GdCuO2 (R-3m, rhombohedral) (temperature: 300, mass of: Gd, mass: 55.9) was studied in Boltzmann equation in r²SCAN+U, with Gd's mass set to 55.9 (remark: without scattering by spins), where its orientation-averaged phonon thermal conductivity at room temperature from the Boltzmann transport equation using r²SCAN+U and a modified mass for one element equals 19.18 W m-1 K-1, its lattice thermal conductivity along the most conductive direction at room temperature from the Boltzmann transport equation (r2SCAN+U, atomic mass of one element changed) equals 22.72 W m-1 K-1, its smallest principal value of the lattice thermal conductivity tensor at room temperature from the Boltzmann transport equation with r²SCAN+U and a modified mass for one element equals 17.41 W m-1 K-1, its lattice thermal conductivity anisotropy ratio κ_max/κ_min at room temperature (BTE, r2SCAN+U, one element's mass changed) equals 1.30, its isotopically pure κ_lat at room temperature (orientational average, phonon BTE, r²SCAN+U, mass substitution on one element) equals 19.70 W m-1 K-1 and its κ_L along a at room temperature (r2SCAN+U BTE, one element's mass changed) equals 17.41 W m-1 K-1.
Within Boltzmann equation in r²SCAN+U, with Sm's mass set to 45, SmCrO3 (Pnma) (temperature: 300, mass of: Sm, mass: 45.0) (remark: without scattering by spins) is found to have an orientation-averaged phonon thermal conductivity at room temperature from the Boltzmann transport equation using r²SCAN+U and a modified mass for one element of 11.24 W m-1 K-1, a lattice thermal conductivity along the most conductive direction at room temperature from the Boltzmann transport equation (r2SCAN+U, atomic mass of one element changed) of 11.67 W m-1 K-1, a smallest principal value of the lattice thermal conductivity tensor at room temperature from the Boltzmann transport equation with r²SCAN+U and a modified mass for one element of 10.58 W m-1 K-1, a lattice thermal conductivity anisotropy ratio κ_max/κ_min at room temperature (BTE, r2SCAN+U, one element's mass changed) of 1.10, an isotopically pure κ_lat at room temperature (orientational average, phonon BTE, r²SCAN+U, mass substitution on one element) of 11.35 W m-1 K-1 and a κ_L along a at room temperature (r2SCAN+U BTE, one element's mass changed) of 10.58 W m-1 K-1.
Mn5(AsO4)3Cl (P63/m) (temperature: 300, mass of: Cl, mass: 195.0) was studied in Boltzmann equation in r²SCAN+U, with Cl's mass set to 195 (remark: without scattering by spins), where its orientation-averaged phonon thermal conductivity at room temperature from the Boltzmann transport equation using r²SCAN+U and a modified mass for one element equals 2.28 W m-1 K-1, its lattice thermal conductivity along the most conductive direction at room temperature from the Boltzmann transport equation (r2SCAN+U, atomic mass of one element changed) equals 3.66 W m-1 K-1, its smallest principal value of the lattice thermal conductivity tensor at room temperature from the Boltzmann transport equation with r²SCAN+U and a modified mass for one element equals 1.58 W m-1 K-1, its lattice thermal conductivity anisotropy ratio κ_max/κ_min at room temperature (BTE, r2SCAN+U, one element's mass changed) equals 2.31, its isotopically pure κ_lat at room temperature (orientational average, phonon BTE, r²SCAN+U, mass substitution on one element) equals 2.39 W m-1 K-1 and its κ_L along a at room temperature (r2SCAN+U BTE, one element's mass changed) equals 1.58 W m-1 K-1.
Mg2Sn3O8 (P63mc) (temperature: 300, mass of: Mg, mass: 81.0) was studied in Boltzmann equation in r²SCAN+U, with Mg's mass set to 81, where its orientation-averaged phonon thermal conductivity at room temperature from the Boltzmann transport equation using r²SCAN+U and a modified mass for one element equals 8.42 W m-1 K-1, its lattice thermal conductivity along the most conductive direction at room temperature from the Boltzmann transport equation (r2SCAN+U, atomic mass of one element changed) equals 9.79 W m-1 K-1, its smallest principal value of the lattice thermal conductivity tensor at room temperature from the Boltzmann transport equation with r²SCAN+U and a modified mass for one element equals 5.66 W m-1 K-1, its lattice thermal conductivity anisotropy ratio κ_max/κ_min at room temperature (BTE, r2SCAN+U, one element's mass changed) equals 1.73, its isotopically pure κ_lat at room temperature (orientational average, phonon BTE, r²SCAN+U, mass substitution on one element) equals 8.62 W m-1 K-1 and its mean fractional linewidth ⟨Γ/ω⟩ at room temperature from the phonon BTE (r2SCAN+U, one element assigned a different mass) equals 1.28 %.
Within Boltzmann equation in r²SCAN+U, with Mn's mass set to 300, spinel CoMn2O4 (temperature: 300, mass of: Mn, mass: 300.0) (remark: without scattering by spins) is found to have an orientation-averaged phonon thermal conductivity at room temperature from the Boltzmann transport equation using r²SCAN+U and a modified mass for one element of 18.31 W m-1 K-1, a lattice thermal conductivity along the most conductive direction at room temperature from the Boltzmann transport equation (r2SCAN+U, atomic mass of one element changed) of 21.49 W m-1 K-1, a smallest principal value of the lattice thermal conductivity tensor at room temperature from the Boltzmann transport equation with r²SCAN+U and a modified mass for one element of 11.95 W m-1 K-1, a lattice thermal conductivity anisotropy ratio κ_max/κ_min at room temperature (BTE, r2SCAN+U, one element's mass changed) of 1.80, an isotopically pure κ_lat at room temperature (orientational average, phonon BTE, r²SCAN+U, mass substitution on one element) of 18.32 W m-1 K-1 and a κ_L along a at room temperature (r2SCAN+U BTE, one element's mass changed) of 21.49 W m-1 K-1.
delafossite CuGaO2 (R-3m, rhombohedral) (temperature: 300, mass of: Ga, mass: 52.0) was studied in Boltzmann equation in r²SCAN+U, with Ga's mass set to 52, where its orientation-averaged phonon thermal conductivity at room temperature from the Boltzmann transport equation using r²SCAN+U and a modified mass for one element equals 32.10 W m-1 K-1, its lattice thermal conductivity along the most conductive direction at room temperature from the Boltzmann transport equation (r2SCAN+U, atomic mass of one element changed) equals 45.52 W m-1 K-1, its smallest principal value of the lattice thermal conductivity tensor at room temperature from the Boltzmann transport equation with r²SCAN+U and a modified mass for one element equals 25.39 W m-1 K-1, its lattice thermal conductivity anisotropy ratio κ_max/κ_min at room temperature (BTE, r2SCAN+U, one element's mass changed) equals 1.79, its isotopically pure κ_lat at room temperature (orientational average, phonon BTE, r²SCAN+U, mass substitution on one element) equals 32.66 W m-1 K-1 and its mean fractional linewidth ⟨Γ/ω⟩ at room temperature from the phonon BTE (r2SCAN+U, one element assigned a different mass) equals 2.06 %.
BaHo2NiO5 (Immm) (temperature: 300, mass of: Ni, mass: 12.0) was studied in Boltzmann equation in r²SCAN+U, with Ni's mass set to 12 (remark: without scattering by spins), where its orientation-averaged phonon thermal conductivity at room temperature from the Boltzmann transport equation using r²SCAN+U and a modified mass for one element equals 4.36 W m-1 K-1, its lattice thermal conductivity along the most conductive direction at room temperature from the Boltzmann transport equation (r2SCAN+U, atomic mass of one element changed) equals 6.03 W m-1 K-1, its smallest principal value of the lattice thermal conductivity tensor at room temperature from the Boltzmann transport equation with r²SCAN+U and a modified mass for one element equals 3.20 W m-1 K-1, its lattice thermal conductivity anisotropy ratio κ_max/κ_min at room temperature (BTE, r2SCAN+U, one element's mass changed) equals 1.88, its isotopically pure κ_lat at room temperature (orientational average, phonon BTE, r²SCAN+U, mass substitution on one element) equals 4.38 W m-1 K-1 and its κ_L along a at room temperature (r2SCAN+U BTE, one element's mass changed) equals 6.03 W m-1 K-1.
Within Boltzmann equation in r²SCAN+U, with Si's mass set to 72.6, Ni2SiO4 (Fd-3m, cubic) (temperature: 300, mass of: Si, mass: 72.6) (remark: without scattering by spins) is found to have an orientation-averaged phonon thermal conductivity at room temperature from the Boltzmann transport equation using r²SCAN+U and a modified mass for one element of 29.74 W m-1 K-1, a lattice thermal conductivity along the most conductive direction at room temperature from the Boltzmann transport equation (r2SCAN+U, atomic mass of one element changed) of 29.74 W m-1 K-1, a smallest principal value of the lattice thermal conductivity tensor at room temperature from the Boltzmann transport equation with r²SCAN+U and a modified mass for one element of 29.74 W m-1 K-1, a lattice thermal conductivity anisotropy ratio κ_max/κ_min at room temperature (BTE, r2SCAN+U, one element's mass changed) of 1.00, an isotopically pure κ_lat at room temperature (orientational average, phonon BTE, r²SCAN+U, mass substitution on one element) of 30.44 W m-1 K-1 and a κ_L along a at room temperature (r2SCAN+U BTE, one element's mass changed) of 29.74 W m-1 K-1.
Within Boltzmann equation in r²SCAN+U, with Mg's mass set to 52, MgFeCrO4 (P4122, tetragonal) (temperature: 300, mass of: Mg, mass: 52.0) (remark: without scattering by spins) is found to have an orientation-averaged phonon thermal conductivity at room temperature from the Boltzmann transport equation using r²SCAN+U and a modified mass for one element of 28.92 W m-1 K-1, a lattice thermal conductivity along the most conductive direction at room temperature from the Boltzmann transport equation (r2SCAN+U, atomic mass of one element changed) of 30.25 W m-1 K-1, a smallest principal value of the lattice thermal conductivity tensor at room temperature from the Boltzmann transport equation with r²SCAN+U and a modified mass for one element of 28.26 W m-1 K-1, a lattice thermal conductivity anisotropy ratio κ_max/κ_min at room temperature (BTE, r2SCAN+U, one element's mass changed) of 1.07, an isotopically pure κ_lat at room temperature (orientational average, phonon BTE, r²SCAN+U, mass substitution on one element) of 29.43 W m-1 K-1 and a κ_L along a at room temperature (r2SCAN+U BTE, one element's mass changed) of 28.26 W m-1 K-1.
Mg4VO5 (C2/m, monoclinic) (temperature: 300, mass of: V, mass: 24.3) was studied in Boltzmann equation in r²SCAN+U, with V's mass set to 24.3 (remark: without scattering by spins), where its orientation-averaged phonon thermal conductivity at room temperature from the Boltzmann transport equation using r²SCAN+U and a modified mass for one element equals 34.46 W m-1 K-1, its lattice thermal conductivity along the most conductive direction at room temperature from the Boltzmann transport equation (r2SCAN+U, atomic mass of one element changed) equals 39.76 W m-1 K-1, its smallest principal value of the lattice thermal conductivity tensor at room temperature from the Boltzmann transport equation with r²SCAN+U and a modified mass for one element equals 28.50 W m-1 K-1, its lattice thermal conductivity anisotropy ratio κ_max/κ_min at room temperature (BTE, r2SCAN+U, one element's mass changed) equals 1.39, its isotopically pure κ_lat at room temperature (orientational average, phonon BTE, r²SCAN+U, mass substitution on one element) equals 37.57 W m-1 K-1 and its κ_L along a at room temperature (r2SCAN+U BTE, one element's mass changed) equals 34.24 W m-1 K-1.
Within Boltzmann equation in r²SCAN+U, with Te's mass set to 179, GaCrTeO6 (P42nm, tetragonal) (temperature: 300, mass of: Te, mass: 179.0) (remark: without scattering by spins) is found to have an orientation-averaged phonon thermal conductivity at room temperature from the Boltzmann transport equation using r²SCAN+U and a modified mass for one element of 24.60 W m-1 K-1, a lattice thermal conductivity along the most conductive direction at room temperature from the Boltzmann transport equation (r2SCAN+U, atomic mass of one element changed) of 26.52 W m-1 K-1, a smallest principal value of the lattice thermal conductivity tensor at room temperature from the Boltzmann transport equation with r²SCAN+U and a modified mass for one element of 23.64 W m-1 K-1, a lattice thermal conductivity anisotropy ratio κ_max/κ_min at room temperature (BTE, r2SCAN+U, one element's mass changed) of 1.12, an isotopically pure κ_lat at room temperature (orientational average, phonon BTE, r²SCAN+U, mass substitution on one element) of 25.48 W m-1 K-1 and a κ_L along a at room temperature (r2SCAN+U BTE, one element's mass changed) of 23.64 W m-1 K-1.
Within Boltzmann equation in r²SCAN+U, with Gd's mass set to 61.5, Gd2TiO5 (Pnma, orthorhombic) (temperature: 300, mass of: Gd, mass: 61.5) (remark: without scattering by spins) is found to have an orientation-averaged phonon thermal conductivity at room temperature from the Boltzmann transport equation using r²SCAN+U and a modified mass for one element of 7.86 W m-1 K-1, a lattice thermal conductivity along the most conductive direction at room temperature from the Boltzmann transport equation (r2SCAN+U, atomic mass of one element changed) of 11.27 W m-1 K-1, a smallest principal value of the lattice thermal conductivity tensor at room temperature from the Boltzmann transport equation with r²SCAN+U and a modified mass for one element of 6.11 W m-1 K-1, a lattice thermal conductivity anisotropy ratio κ_max/κ_min at room temperature (BTE, r2SCAN+U, one element's mass changed) of 1.84, an isotopically pure κ_lat at room temperature (orientational average, phonon BTE, r²SCAN+U, mass substitution on one element) of 7.91 W m-1 K-1 and a κ_L along a at room temperature (r2SCAN+U BTE, one element's mass changed) of 6.11 W m-1 K-1.